Simulation summary

We ran HSE06 ΔSCF on r2SCAN+rVV10 geometries on a Si atom (bonded to 3 H, and to O of the surface) of intact adsorbed SiH3Cl on pristine α-Al$_2$O$_3$(0001) (coverage 0.73 × 10¹⁴ cm⁻²) (remark: its lab check passed, but had no case like this; partly dissociated, with a bond stretched by over 18%; at best metastable, as a reacted form is lower; a bond of the surface opens) and found that its core-level Si 2p3/2 binding energy (from the vacuum level of the adsorbate-free surface, calibrated to one measured line) is 107.60 eV.

When a surface Si atom (bonded to 3 N, and to Cl of the adsorbate; 0.4 Å above the adsorbate-free surface's top heavy atom) beside reacted HCl (split into Cl (on Si) and H (on N)) on bare β-Si3N4(10-10) (coverage 0.76 per nm²) is calculated with r2SCAN ΔSCF on r2SCAN+rVV10 geometries (remark: its lab check passed, but had no case like this; other products may be lower), the core-level Si 2p3/2 binding energy (from the vacuum level of the adsorbate-free surface, calibrated to one measured line) is 108.09 eV, the core-level Si 2p3/2 binding-energy shift (relative to the substrate's own line) is 0.70 eV, the initial-state part of the Si 2p3/2 shift (relative to the substrate's own line) is 0.56 eV and the final-state (screening) part of the Si 2p3/2 shift (relative to the substrate's own line) is 0.14 eV.

When a surface Si atom (bonded to 3 Si, and to Cl of the adsorbate; 2.1 Å below the adsorbate-free surface's top heavy atom) beside reacted ClF3 (split into Cl (on Si) and 3 × F (on Si)) on (110) face of silicon whose topmost atoms each carry a single hydrogen atom (coverage 0.80 × 10¹⁴ cm⁻²) is calculated with PBEsol ΔSCF on r2SCAN+rVV10 geometries (remark: other products may be lower), the core-level Si 2p3/2 binding energy (from the vacuum level of the adsorbate-free surface, calibrated to one measured line) is 104.77 eV and the core-level Si 2p3/2 binding-energy shift (relative to the substrate's own line) is 0.74 eV.

We ran PBEsol ΔSCF on r2SCAN+rVV10 geometries on a Si atom (in Cl5Si2; bonded to 2 Cl and Si, and to O of the surface) of the adsorbed product of the step O-H* + Si2Cl6 → O-Si(SiCl3)Cl2* + HCl (SiCl3 = trichlorosilyl) on hydroxylated wurtzite ZnO(10-10), with 3.0 terminal OH, 3.0 bridging OH and 3.0 H2O per nm² (coverage 0.75 per nm²) (remark: its lab check passed, but had no case like this; the product may have lower forms) and found that its core-level Si 2p3/2 binding energy (from the vacuum level of the adsorbate-free surface, calibrated to one measured line) is 106.83 eV.

We ran HSE06 ΔSCF on r2SCAN+rVV10 geometries on a Si atom (in C8H24GeO2SbSi2; bonded to 3 C and Sb; one of 2 alike) of the adsorbed product of the step O-Ge(OMe)3* + Sb(SiMe3)3 → O-Ge(OMe)2(Sb(SiMe3)2)* + SiMe3(OMe) (earlier: Ge(OMe)4 binds at O-H and loses OMe as MeOH) on α-cristobalite SiO$_2$(101) slab with single (Q3) silanols at a coverage of 4.9 nm⁻² (coverage 0.61 × 10¹⁴ cm⁻²) (remark: its lab check passed, but had no case like this; the product may have lower forms; less sure, as electrons probably drifted into a level that the hole pulls down) and found that its core-level Si 2p3/2 binding energy (from the vacuum level of the adsorbate-free surface, calibrated to one measured line) is 105.90 eV and its core-level Si 2p3/2 binding-energy shift (relative to the substrate's own line) is -2.79 eV.

We ran r2SCAN ΔSCF on r2SCAN+rVV10 geometries on a surface Si atom (bonded to Si and 2 Ge, and to S of the adsorbate; 0.7 Å below the adsorbate-free surface's top heavy atom) beside intact adsorbed H2S on bare Si$_{0.5}$Ge$_{0.5}$(100) slab with surface dimers buckled in a p(2 × 2) pattern (coverage 0.82 × 10¹⁴ cm⁻²) (remark: its lab check passed, but had no case like this; one random arrangement of the alloy; at best metastable, as a reacted form is lower) and found that its core-level Si 2p3/2 binding energy (from the vacuum level of the adsorbate-free surface, calibrated to one measured line) is 104.76 eV, its core-level Si 2p3/2 binding-energy shift (relative to the substrate's own line) is 0.55 eV, its initial-state part of the Si 2p3/2 shift (relative to the substrate's own line) is 0.45 eV and its final-state (screening) part of the Si 2p3/2 shift (relative to the substrate's own line) is 0.10 eV.

We ran HSE06 ΔSCF on r2SCAN+rVV10 geometries on a Si atom (bonded to O and 3 C) of intact adsorbed SiMe3(OH) on hydroxylated monoclinic HfO2(-111), with 2.3 terminal OH and 2.3 bridging OH per nm² (coverage 0.76 per nm²) (remark: its lab check passed, but had no case like this) and found that its core-level Si 2p3/2 binding energy (from the vacuum level of the adsorbate-free surface, calibrated to one measured line) is 106.24 eV.